## Ce3 Mn1 Na4 S8 in No. 166
r2SCAN meta-GGA results
Mn-site Vzz: 0.77 ×10²¹ V/m²
(Vxx − Vyy)/Vzz at the Mn site: 0.00
unsigned quadrupole coupling constant (QCC) of Mn: 6.14 MHz
highest nuclear quadrupole resonance frequency of manganese: 1.84 MHz

## O5 V2 in No. 9, at 300 kelvin
r2SCAN meta-GGA results
median group velocity of heat-carrying phonons: 2.6 km/s

## Cd1 Mg2 Se4 Zn1 in No. 121
r²SCAN+rVV10 and r²SCAN results
polaron-renormalised hole mass: 1.3 m0

## Co2 Ir1 V1 in No. 123
r2SCAN meta-GGA results
universal anisotropic index: 1.2